Compound; Space group; Method; Volume [Å³/atom]
Sc₄Sb₂Se₉; Cm, monoclinic; r²SCAN+D3(BJ); 25.0
CuIn₃P₂Te₂; P-4m2, tetragonal; hybrid DFT (HSE06); 28.0
MgVF6; Cm; DFT (r2SCAN); 13.3
Ta₈Hg; I4/mmm, tetragonal; DFT (r2SCAN); 18.3